Calculated properties

Hg3P2 [Pn-3m]; r²SCAN; ΔH_f 0.49 eV atom⁻¹
CoMgO2 [R-3m]; PET-OMat-S (machine-learned potential); average volume per atom 9.7 A^3/atom
AlGa3N2As2 [Cmm2], +1% biaxial strain in the (001) plane; GGA-PBEsol; average volume per atom 16.3 A^3/atom
ZnMgO2 [R-3m], -2.4% biaxial strain in the (0001) plane; GGA-PBEsol (remark: without LO-TO splitting); maximum zone-center phonon frequency (no LO-TO splitting) 558 cm⁻¹
Ti2NiCo3 [Amm2]; TPSS; density of electronic states g(E) within roughly 0.2 eV on either side of the Fermi level 1.084 states/eV per atom
LuTlNi6O8 [Pm-3]; PBE+U; average volume per atom 11.3 A^3/atom
Na4LiBr5 [I4/mmm]; r²SCAN; harmonic mean of the directional hole effective masses 1.281 m₀; Voigt–Reuss–Hill shear modulus 14.15 GPa; polycrystalline Young's modulus (Hill) 35.25 GPa; c11 40.66 GPa; c12 17.17 GPa
CsMnPO4 [Pnma]; PBE+U; cell parameter a 9.179 Å; b-axis length 5.663 Å; lattice parameter c 10.17 Å
SiGe3O8 [C2]; r²SCAN; electron effective mass m* 0.49 m₀
HgGeO3 [R32], -3% biaxial strain in the (0001) plane; GGA-PBEsol; average volume per atom 11.4 A^3/atom
GeSi2N4 [P21/m]; PBE0@PBE; calculated bandgap 5.95 eV
Ti2ZrHfS8 [Amm2]; GGA-PBEsol; calculated lowest direct bandgap 0.248 eV